{"compound": "Ta2C", "space_group": "P-3m1", "system": "interstitial B, most stable site, B taken from α-rhombohedral B", "method": "RPBE on rescaled r2SCAN geometries", "remark": "not checked against measurements", "solution energy (without zero-point energy) [eV]": 0.11}
{"compound": "titanium carbosilicide", "space_group": "P6₃/mmc", "system": "Auᵢ", "method": "RPBE on r2SCAN geometries", "remark": "not checked against measurements", "solution energy (against bulk Au) [eV]": 1.40}
{"compound": "V2N", "space_group": "P-31m", "system": "interstitial Mo", "method": "r²SCAN", "remark": "not checked against measurements", "solution energy (against bulk Mo) [eV]": 6.42}
{"compound": "Ni₂Al₃", "space_group": "P3̄m1", "system": "Pd_Ni, chemical potentials bounded by the elemental phases or spontaneous vacancy formation, competing compounds not considered", "method": "RPBE on r2SCAN geometries", "remark": "not checked against measurements", "solution energy (Ni-rich, Pd from bulk Pd) [eV]": -0.20, "solution energy (Al-rich, Pd from bulk Pd) [eV]": -1.69}